Simulation summary

vacant As site close to the coherent, pseudomorphic In<sub>0.5</sub>Ga<sub>0.5</sub>P/GaAs(001) interface, d = 4.9 Å from interface 1 into GaAs, NN: 4 Ga | HSE06 (remark: one site in one model; one charge is only metastable; this method missed its lab check) | (+2/+1) charge transition level above the VBM of In<sub>0.5</sub>Ga<sub>0.5</sub>P: 0.10 eV | E<sub>c</sub> − E(+2/+1), In<sub>0.5</sub>Ga<sub>0.5</sub>P: 1.66 eV